Calculated properties

We ran PBEsol+D3 on Ga2AlSbAs2 (space group Imm2, orthorhombic) (remark: doubtful: the gap is so narrow that the bands may be inverted) and found that its directional harmonic mean hole mass ⟨1/mh*⟩⁻¹ is 0.051 m_0.
We ran optB88-vdW on Ga3Al3NAs5 (space group Pmm2) (+0.8% biaxial strain in the (001) plane) and found that its directional harmonic mean hole mass ⟨1/mh*⟩⁻¹ is 0.141 m_0.
We ran GGA-PBE on titanium orthosilicate (space group R-3m, rhombohedral) (at a pressure of 8 GPa) and found that its directional harmonic mean hole mass ⟨1/mh*⟩⁻¹ is 1.099 m_0.
When double perovskite barium yttrium niobate ((001) plane strained biaxially by +0.75%) is calculated with GGA-PBE (remark: doubtful), the directional harmonic mean hole mass ⟨1/mh*⟩⁻¹ is 1.415 m_0.